Relaxed structures from a DFT study of Zn on Ga's site at the perfect screw dislocation in GaAs (F-43m)

They can include metastable forms and reference structures, such as a clean host or a free molecule. Learned potentials proposed many of the starting structures, and made any amorphous part.

The defect in the dipole's cell (As288Ga287Zn, charge -1), relaxed in r2SCAN:
576
Lattice="21.2493 -19.6576 2.0034 20.655 19.6576 -2.0062 0 0 16.0337" pbc="T T T"
Ga 30.106 10.234 -0.971
As 27.776 9.467 -0.754
Ga 13.841 6.893 -0.676
As 13.844 9.344 -0.745
As 25.468 6.18 -0.563
Ga 16.156 10.181 -0.594
Ga 23.125 10.261 -0.566
As 16.153 12.635 -0.558
Ga 25.429 13.559 -0.592
As 18.513 6.123 -0.504
Ga 20.824 6.964 -0.486
As 20.812 9.42 -0.528
As 23.115 12.718 -0.505
Ga 18.46 13.476 -0.47
Ga 18.544 3.67 -0.36
As 18.437 15.93 -0.323
Ga 20.735 16.783 -0.294
Ga 40.724 0.399 0.027
As 20.661 19.233 -0.029
Ga 5.787 0.486 0.112
Ga 30.017 0.554 0.268
As 25.695 -3.654 0.383
Ga 14.122 -2.953 0.38
Ga 28.02 -2.822 0.431
As 5.688 2.926 0.383
Ga 35.974 3.609 0.436
As 33.673 2.736 0.613
Ga 8.003 3.702 0.617
As 11.853 -3.881 0.692
As 8.01 6.167 0.73
As 30.409 -6.924 0.819
Ga 11.81 -6.296 0.773
Ga 31.287 6.956 0.908
As 10.337 9.409 0.977
As 31.291 9.415 0.984
As 9.459 -6.968 1.12
Ga 10.33 6.95 1.059
Ga 32.719 -6.113 1.212
As 28.941 6.257 1.221
Ga 12.67 10.176 1.214
As 32.707 -3.648 1.303
As 12.728 2.786 1.329
Ga 28.954 3.833 1.297
Ga 26.617 10.28 1.294
As 15.019 6.091 1.375
Ga 24.306 6.997 1.449
As 17.326 9.378 1.427
As 24.298 9.454 1.422
As 26.616 12.743 1.364
Ga 14.981 13.45 1.435
Ga 7.039 -2.765 1.528
Ga 15.033 3.634 1.52
As 21.994 6.154 1.526
Ga 17.335 6.923 1.477
Ga 19.638 10.217 1.478
As 19.626 12.672 1.528
Ga 21.934 13.515 1.524
As 4.739 -3.638 1.586
Ga 35.016 -2.941 1.604
As 26.665 2.906 1.578
As 10.712 -0.566 1.659
As 19.714 2.849 1.68
Ga 22.018 3.697 1.665
As 21.899 15.968 1.682
As 34.883 -0.484 1.898
Ga 12.946 0.371 1.916
Ga 26.616 0.433 1.893
As 17.505 -0.454 2.022
As 24.344 -0.397 1.98
Ga 2.281 0.44 2.005
Ga 19.799 0.402 1.968
Ga 37.203 0.369 2.006
As 6.957 -0.33 2.095
As 20.005 -16.807 2.294
Ga 22.306 -15.952 2.308
As 22.194 -3.692 2.285
Ga 17.57 -2.904 2.272
Ga 24.497 -2.839 2.32
As 22.283 -13.498 2.443
As 19.921 -6.988 2.44
Ga 22.232 -6.144 2.441
As 15.269 -3.751 2.402
As 37.166 2.813 2.39
Ga 4.532 3.734 2.405
Ga 17.623 -12.743 2.493
Ga 24.595 -12.658 2.515
As 17.618 -10.285 2.543
As 24.594 -10.201 2.543
Ga 19.932 -9.444 2.49
Ga 15.279 -6.205 2.538
As 15.309 -13.583 2.593
As 26.915 -6.9 2.597
As 29.28 -3.621 2.595
Ga 10.611 -2.912 2.611
Ga 26.908 -9.353 2.673
As 9.175 3.016 2.719
Ga 32.478 3.636 2.742
Ga 12.965 -9.476 2.761
As 12.968 -7.025 2.773
Ga 29.249 -6.086 2.77
As 32.475 6.103 2.84
Ga 30.042 0.596 2.879
Ga 30.111 10.249 3.041
Ga 9.075 0.611 3.066
As 11.524 6.112 3.134
As 33.923 -7.037 3.203
Ga 8.288 -6.098 3.189
Ga 11.524 3.645 3.227
As 30.131 3.003 3.251
Ga 13.844 6.917 3.337
Ga 27.782 7.011 3.279
As 13.835 9.376 3.271
As 27.783 9.468 3.272
As 8.314 -3.627 3.362
Ga 31.596 -2.933 3.361
As 25.468 6.187 3.449
Ga 16.155 10.189 3.415
Ga 23.123 10.252 3.442
Ga 25.427 13.55 3.409
As 18.507 6.111 3.504
Ga 20.819 6.956 3.52
As 20.81 9.411 3.479
As 16.147 12.644 3.452
As 23.114 12.708 3.5
Ga 18.456 13.483 3.541
As 36.23 -3.754 3.579
Ga 3.542 -2.832 3.65
As 16.22 2.809 3.584
Ga 18.532 3.655 3.649
Ga 25.493 3.73 3.565
Ga 38.523 -2.907 3.703
As 23.188 2.887 3.689
As 18.429 15.938 3.693
Ga 20.727 16.79 3.722
As 38.452 -0.454 3.947
As 27.919 -0.334 3.873
As 3.386 -0.393 3.991
As 20.963 -0.424 3.996
Ga 16.266 0.371 3.965
Ga 23.243 0.437 3.966
Ga 40.743 0.401 4.002
As 20.634 19.24 3.996
As 13.937 -0.482 4.067
Ga 5.652 0.442 4.076
Ga 33.896 0.358 4.051
As 23.48 -16.769 4.287
Ga 18.821 -16.001 4.33
As 18.736 -3.727 4.291
Ga 21.037 -2.874 4.261
As 31.665 -0.581 4.312
Ga 18.761 -6.18 4.438
As 25.696 -3.637 4.385
Ga 14.077 -2.926 4.387
Ga 28.005 -2.772 4.432
As 5.709 2.91 4.394
As 18.799 -13.543 4.475
As 25.762 -13.47 4.526
Ga 21.111 -12.697 4.457
As 21.105 -10.24 4.496
Ga 23.42 -9.397 4.531
As 16.452 -7.021 4.527
As 23.413 -6.94 4.47
Ga 35.979 3.628 4.458
Ga 14.143 -12.763 4.644
Ga 16.455 -9.476 4.564
Ga 25.731 -6.096 4.557
As 33.677 2.779 4.646
Ga 28.076 -12.648 4.696
As 14.144 -10.31 4.714
As 28.078 -10.197 4.701
As 11.743 -3.66 4.678
Ga 7.997 3.837 4.678
As 30.415 -6.963 4.845
Ga 11.758 -6.146 4.774
As 7.988 6.258 4.754
Ga 30.406 -9.415 4.931
Ga 31.282 6.937 4.909
As 10.34 9.415 4.991
As 31.286 9.4 4.987
As 9.45 -6.944 5.137
Ga 10.335 6.96 5.068
Ga 32.77 -6.299 5.202
As 28.962 6.159 5.239
As 32.807 -3.887 5.303
Ga 12.669 10.183 5.256
Ga 26.604 10.29 5.301
As 12.721 2.735 5.367
Ga 28.963 3.69 5.35
As 15.016 6.069 5.379
As 17.327 9.372 5.431
As 24.293 9.449 5.432
As 26.6 12.742 5.377
Ga 7.06 -2.808 5.501
Ga 15.031 3.606 5.536
As 21.988 6.155 5.534
Ga 17.331 6.914 5.484
Ga 24.299 6.991 5.46
Ga 19.64 10.215 5.483
As 19.633 12.672 5.531
Ga 14.982 13.444 5.457
Ga 21.943 13.518 5.529
As 4.747 -3.654 5.585
Ga 35.075 -2.963 5.598
As 26.645 2.919 5.587
Ga 9.04 0.558 5.672
As 19.712 2.849 5.686
Ga 22.017 3.701 5.669
As 21.915 15.975 5.683
As 35.136 -0.51 5.935
Ga 19.782 0.4 5.945
Ga 26.752 0.476 5.858
As 17.498 -0.461 5.969
As 6.832 -0.387 6.025
As 24.442 -0.381 5.984
Ga 37.376 0.371 6.02
Ga 12.851 0.33 6.131
Ga 2.274 0.44 6.051
As 20.006 -16.809 6.297
Ga 22.307 -15.959 6.31
As 22.212 -3.682 6.299
Ga 17.559 -2.909 6.266
Ga 24.52 -2.825 6.337
As 22.286 -13.504 6.45
As 15.259 -3.761 6.382
As 37.193 2.808 6.391
Ga 4.529 3.732 6.388
Ga 17.627 -12.735 6.504
Ga 24.597 -12.66 6.524
Ga 19.936 -9.437 6.502
As 19.928 -6.981 6.453
Ga 15.275 -6.215 6.532
Ga 22.241 -6.137 6.453
As 15.314 -13.569 6.614
As 17.622 -10.277 6.556
As 24.59 -10.206 6.551
As 26.903 -6.925 6.602
As 29.226 -3.65 6.587
Ga 12.959 -9.483 6.734
Ga 26.91 -9.381 6.677
As 12.957 -7.027 6.72
As 9.17 2.871 6.652
Ga 29.226 -6.107 6.777
Ga 10.609 -3.013 6.825
Ga 32.433 3.635 6.786
As 31.647 -0.595 6.909
As 32.458 6.103 6.853
Ga 30.105 10.233 7.046
As 10.696 -0.588 7.082
As 11.509 6.103 7.138
Ga 8.267 -6.106 7.21
Ga 31.566 -3.02 7.181
Ga 11.48 3.642 7.203
As 33.915 -7.025 7.275
As 30.124 2.863 7.336
Ga 13.843 6.885 7.34
Ga 27.774 7.017 7.251
As 13.848 9.335 7.271
As 27.775 9.465 7.263
As 8.271 -3.648 7.402
Ga 16.159 10.176 7.422
Ga 25.43 13.56 7.426
As 18.513 6.122 7.514
As 25.467 6.178 7.454
Ga 20.824 6.963 7.531
As 20.812 9.419 7.49
Ga 23.125 10.261 7.451
As 16.158 12.63 7.46
As 23.115 12.718 7.513
Ga 18.464 13.473 7.546
As 36.216 -3.761 7.615
As 16.243 2.815 7.601
Ga 25.487 3.721 7.601
Ga 38.512 -2.911 7.726
Ga 3.561 -2.824 7.65
As 23.179 2.886 7.694
Ga 18.543 3.67 7.657
As 18.444 15.927 7.694
Ga 20.74 16.783 7.723
Ga 33.801 0.317 7.863
Ga 23.233 0.434 7.939
As 38.447 -0.463 8.023
As 3.485 -0.38 8.004
As 20.934 -0.42 7.988
As 27.789 -0.394 7.963
Ga 16.429 0.38 7.97
Ga 40.727 0.399 8.044
As 20.661 19.232 7.988
As 14.187 -0.504 8.055
Ga 5.788 0.486 8.128
As 23.472 -16.767 8.3
Ga 18.834 -15.992 8.339
As 18.72 -3.721 8.294
Ga 21.023 -2.87 8.261
Ga 29.999 0.546 8.334
Ga 18.75 -6.177 8.445
As 25.702 -3.656 8.4
Ga 14.121 -2.954 8.397
As 5.687 2.925 8.4
As 18.807 -13.539 8.482
As 25.764 -13.47 8.538
Ga 21.116 -12.697 8.463
As 21.107 -10.242 8.504
Ga 23.421 -9.401 8.541
As 16.438 -7.015 8.536
As 23.412 -6.947 8.481
Ga 28.024 -2.816 8.498
Ga 35.975 3.602 8.452
Ga 16.444 -9.473 8.574
Ga 25.729 -6.109 8.569
As 33.67 2.728 8.625
Ga 8.003 3.7 8.635
Ga 14.128 -12.751 8.656
Ga 28.072 -12.627 8.741
As 14.123 -10.285 8.722
As 28.078 -10.179 8.728
As 11.852 -3.881 8.709
As 8.009 6.165 8.748
Ga 11.809 -6.297 8.79
Ga 30.412 -9.405 8.946
As 30.406 -6.943 8.853
Ga 31.286 6.952 8.924
As 10.336 9.403 8.999
As 31.29 9.412 9.001
As 9.459 -6.968 9.137
Ga 10.33 6.945 9.078
Ga 32.715 -6.142 9.222
As 28.94 6.25 9.234
Ga 12.67 10.17 9.224
As 32.689 -3.66 9.33
As 12.728 2.786 9.347
Ga 28.953 3.826 9.311
Ga 26.616 10.28 9.31
As 15.019 6.09 9.393
As 17.326 9.377 9.446
As 24.297 9.453 9.439
As 26.616 12.743 9.381
Ga 14.981 13.449 9.447
Ga 7.04 -2.765 9.545
Ga 15.033 3.634 9.538
As 21.993 6.154 9.543
Ga 17.334 6.922 9.494
Ga 24.305 6.996 9.466
Ga 19.638 10.217 9.495
As 19.626 12.671 9.547
Ga 21.934 13.515 9.542
As 4.74 -3.638 9.603
Ga 35.025 -2.934 9.61
As 26.664 2.9 9.595
As 10.712 -0.566 9.676
As 19.713 2.849 9.698
Ga 22.017 3.697 9.683
As 21.899 15.967 9.7
As 34.883 -0.488 9.931
Ga 12.946 0.371 9.934
Ga 26.613 0.427 9.918
As 17.504 -0.454 10.039
As 24.34 -0.4 9.996
Ga 2.281 0.439 10.021
Ga 19.799 0.401 9.985
Ga 37.208 0.367 10.028
As 6.957 -0.33 10.112
As 20.005 -16.808 10.311
Ga 22.307 -15.953 10.325
As 22.191 -3.694 10.298
Ga 17.57 -2.905 10.289
Ga 24.494 -2.842 10.336
As 15.268 -3.752 10.418
As 37.164 2.81 10.409
Ga 4.532 3.734 10.422
As 22.283 -13.499 10.461
Ga 17.621 -12.747 10.509
Ga 24.594 -12.659 10.532
Ga 19.93 -9.446 10.507
As 19.918 -6.99 10.455
Ga 22.229 -6.146 10.458
As 15.306 -13.588 10.61
As 17.616 -10.287 10.559
As 24.593 -10.202 10.561
As 26.913 -6.901 10.619
Ga 15.278 -6.206 10.554
As 29.27 -3.619 10.636
Ga 10.611 -2.912 10.629
Ga 26.907 -9.355 10.693
As 9.175 3.016 10.737
Ga 12.964 -9.478 10.777
As 12.967 -7.027 10.79
Ga 29.249 -6.088 10.803
Ga 32.475 3.63 10.767
Ga 30.034 0.594 10.938
As 32.475 6.099 10.856
Ga 9.075 0.611 11.083
Ga 30.111 10.249 11.057
As 33.925 -7.044 11.212
Ga 8.288 -6.098 11.206
Ga 11.525 3.646 11.245
As 11.523 6.112 11.152
As 30.126 3.005 11.27
Ga 27.782 7.01 11.293
As 13.832 9.381 11.287
As 27.783 9.467 11.287
As 8.314 -3.627 11.379
Ga 31.58 -2.922 11.42
Ga 13.843 6.922 11.354
Ga 16.152 10.193 11.431
Ga 25.426 13.55 11.426
As 18.506 6.111 11.522
As 25.468 6.186 11.465
Ga 20.818 6.956 11.537
As 20.809 9.412 11.497
Ga 23.122 10.252 11.459
As 16.142 12.647 11.469
As 23.113 12.708 11.518
As 36.224 -3.757 11.591
As 16.22 2.81 11.602
Ga 25.493 3.729 11.582
Ga 18.451 13.484 11.557
Ga 38.518 -2.911 11.714
Ga 3.543 -2.832 11.667
As 23.188 2.886 11.705
Ga 18.532 3.656 11.666
As 18.423 15.938 11.708
Ga 20.722 16.79 11.738
As 27.908 -0.354 11.894
As 38.452 -0.458 11.968
As 3.386 -0.393 12.009
As 20.962 -0.425 12.013
Ga 16.266 0.371 11.982
Ga 23.243 0.435 11.985
Ga 40.742 0.399 12.02
As 20.634 19.239 12.013
As 13.937 -0.481 12.085
Ga 5.652 0.443 12.093
Ga 33.887 0.358 12.088
As 23.479 -16.77 12.305
Ga 18.82 -16.003 12.347
As 18.735 -3.728 12.307
Ga 21.037 -2.875 12.276
As 25.68 -3.641 12.395
Ga 14.078 -2.926 12.404
As 31.658 -0.565 12.367
As 5.709 2.911 12.41
As 18.797 -13.545 12.492
As 25.761 -13.471 12.543
Ga 21.109 -12.699 12.474
As 21.102 -10.243 12.513
Ga 23.416 -9.4 12.548
As 16.451 -7.022 12.544
As 23.406 -6.944 12.486
Ga 18.76 -6.182 12.455
Ga 27.993 -2.799 12.496
Ga 35.978 3.629 12.479
Ga 16.454 -9.478 12.581
Ga 25.721 -6.098 12.576
Ga 14.142 -12.766 12.661
Ga 28.075 -12.648 12.713
As 14.143 -10.312 12.73
As 28.077 -10.198 12.719
As 11.744 -3.661 12.695
As 33.677 2.781 12.669
Ga 7.997 3.839 12.695
Ga 11.758 -6.146 12.79
As 7.988 6.26 12.771
Ga 30.403 -9.408 12.949
As 30.417 -6.959 12.867
Ga 31.282 6.938 12.926
As 10.34 9.421 13.007
As 31.287 9.401 13.003
Ga 10.334 6.965 13.085
As 9.45 -6.944 13.154
Ga 32.777 -6.275 13.202
As 32.784 -3.888 13.332
As 28.961 6.165 13.254
Ga 12.666 10.199 13.272
Ga 26.604 10.29 13.316
As 12.721 2.736 13.385
Ga 28.958 3.698 13.369
As 15.014 6.073 13.396
As 17.324 9.375 13.448
As 24.293 9.449 13.448
As 26.6 12.742 13.393
Ga 7.059 -2.808 13.519
Ga 17.33 6.917 13.501
Ga 24.3 6.991 13.477
Ga 19.638 10.217 13.5
As 19.629 12.674 13.549
Ga 14.973 13.452 13.473
Ga 21.94 13.519 13.546
As 4.746 -3.654 13.602
Ga 35.041 -2.978 13.604
As 26.643 2.92 13.603
Ga 15.03 3.61 13.553
As 21.988 6.155 13.55
Ga 9.04 0.559 13.69
As 19.713 2.849 13.702
Ga 22.017 3.701 13.686
As 21.911 15.975 13.699
Ga 26.754 0.476 13.877
As 17.499 -0.461 13.986
As 35.132 -0.522 13.959
As 6.832 -0.387 14.042
As 24.443 -0.383 14.001
Ga 19.782 0.399 13.962
Ga 37.366 0.367 14.038
Ga 12.851 0.331 14.148
Ga 2.273 0.439 14.068
As 20.004 -16.811 14.315
Ga 22.305 -15.961 14.327
As 22.207 -3.683 14.316
Ga 17.56 -2.909 14.283
As 15.261 -3.761 14.399
Ga 24.514 -2.829 14.352
As 37.19 2.806 14.41
Ga 4.529 3.733 14.404
As 22.284 -13.506 14.467
Ga 17.626 -12.736 14.522
Ga 24.594 -12.662 14.541
Ga 19.935 -9.438 14.519
As 19.926 -6.982 14.47
Ga 15.275 -6.214 14.549
Ga 22.238 -6.138 14.47
As 15.314 -13.569 14.631
As 17.621 -10.278 14.573
As 24.586 -10.21 14.567
As 26.896 -6.931 14.615
As 29.235 -3.631 14.573
Ga 26.903 -9.382 14.693
As 12.958 -7.027 14.737
As 9.17 2.873 14.668
Ga 12.959 -9.482 14.751
Ga 29.205 -6.069 14.776
Ga 10.609 -3.013 14.842
Ga 32.433 3.641 14.81
As 31.654 -0.637 14.949
As 32.459 6.108 14.871
As 10.696 -0.587 15.099
Ga 8.267 -6.106 15.227
Zn 31.563 -3.046 15.226
Ga 11.48 3.645 15.22
As 11.509 6.106 15.154
As 33.907 -7.012 15.289
Ga 27.775 7.019 15.269
As 8.271 -3.648 15.419
As 30.12 2.882 15.354
As 36.204 -3.756 15.627
As 16.244 2.816 15.617
Ga 25.488 3.723 15.617
Ga 38.499 -2.912 15.739
Ga 3.558 -2.824 15.668
As 23.18 2.886 15.71
Ga 33.768 0.321 15.868
As 38.446 -0.463 16.038
As 3.485 -0.38 16.021
As 20.936 -0.42 16.006
As 27.795 -0.387 15.978
Ga 16.429 0.38 15.986
Ga 23.235 0.433 15.955
As 14.187 -0.503 16.072
As 23.472 -16.767 16.317
As 18.721 -3.721 16.313
Ga 21.024 -2.87 16.28
Ga 18.83 -15.993 16.357
As 18.806 -13.539 16.499
Ga 21.115 -12.697 16.479
As 21.106 -10.242 16.521
As 23.41 -6.947 16.497
Ga 18.751 -6.176 16.462
As 25.765 -13.469 16.554
Ga 16.445 -9.472 16.591
Ga 23.419 -9.401 16.557
As 16.439 -7.014 16.554
Ga 25.727 -6.107 16.579
Ga 14.129 -12.747 16.674
As 14.124 -10.283 16.739
As 28.079 -10.175 16.743
Ga 28.072 -12.623 16.757
Ga 30.411 -9.385 16.956
